First-principles data

When orthorhombic Cd$_{2}$Mg$_{2}$Cs$_{4}$SbAs$_{3}$ in Fmm2, No. 42 is calculated with r2SCAN meta-GGA, the average distance d$_{avg}$ from Sb to the 4 nearest atoms is 2.929 angstrom.
When Ga3Al2N3Sb2 in Cm is calculated with r2SCAN meta-GGA, the average distance d$_{avg}$ from Sb to the 4 nearest atoms is 2.776 angstrom.
When orthorhombic AlIn$_{3}$SbP$_{2}$As in Ima2, No. 46 is calculated with r2SCAN meta-GGA, the average distance d$_{avg}$ from Sb to the 4 nearest atoms is 2.718 angstrom.
We ran HSE06 hybrid DFT on triclinic Ga$_{6}$PSb$_{2}$As$_{3}$ in P1, No. 1 and found that its average distance d$_{avg}$ from Sb to the 4 nearest atoms is 2.625 angstrom.
When monoclinic Bi$_{3}$Sn$_{6}$In$_{6}$Cu$_{8}$Sb in Pm, No. 6 is calculated with r2SCAN meta-GGA, the average distance d$_{avg}$ from Sb to the 4 nearest atoms is 2.742 angstrom and the average distance d$_{avg}$ from Bi to the 4 nearest atoms is 2.879 angstrom.
We ran r2SCAN meta-GGA on SrPt4Sb4P2 in Cc and found that its average distance d$_{avg}$ from Sb to the 4 nearest atoms is 2.653 angstrom and its average distance d$_{avg}$ from P to the 4 nearest atoms is 2.462 angstrom.
We ran HSE06 hybrid DFT on triclinic Ir$_{4}$SbAs$_{3}$Te$_{4}$ in P1, No. 1 and found that its average distance d$_{avg}$ from Sb to the 4 nearest atoms is 2.616 angstrom.
We ran GGA-PBEsol on monoclinic Ga$_{4}$Al$_{4}$As$_{6}$BiSb in Pm, No. 6 and found that its average distance d$_{avg}$ from Sb to the 4 nearest atoms is 2.609 angstrom and its average distance d$_{avg}$ from Bi to the 4 nearest atoms is 2.659 angstrom.
When triclinic Al$_{4}$Ga$_{3}$InSbAs$_{7}$ in P1, No. 1 is calculated with HSE06 hybrid DFT, the average distance d$_{avg}$ from Sb to the 4 nearest atoms is 2.601 angstrom.
We ran HSE06 hybrid DFT on monoclinic Al$_{4}$Ga$_{3}$InSb$_{8}$ in C2, No. 5 and found that its average distance d$_{avg}$ from Sb to the 4 nearest atoms is 2.687 angstrom.
When Be2SnSiSbAs3 in P1 is calculated with r2SCAN meta-GGA, the average distance d$_{avg}$ from Sb to the 4 nearest atoms is 2.550 angstrom.
We ran r2SCAN meta-GGA on orthorhombic ZnGeSbP in I2$_{1}$2$_{1}$2$_{1}$, No. 24 and found that its average distance d$_{avg}$ from Sb to the 4 nearest atoms is 2.601 angstrom.
When monoclinic Al$_{4}$GaIn$_{3}$SbAs$_{7}$ in Pm, No. 6 is calculated with HSE06 hybrid DFT, the average distance d$_{avg}$ from Sb to the 4 nearest atoms is 2.647 angstrom and the average distance d$_{avg}$ from As to the 4 nearest atoms is 2.543 angstrom.
We ran HSE06 hybrid DFT on monoclinic B$_{8}$P$_{2}$As$_{2}$Bi$_{3}$Sb in Pm, No. 6 and found that its average distance d$_{avg}$ from Sb to the 4 nearest atoms is 2.221 angstrom and its average distance d$_{avg}$ from Bi to the 4 nearest atoms is 2.277 angstrom.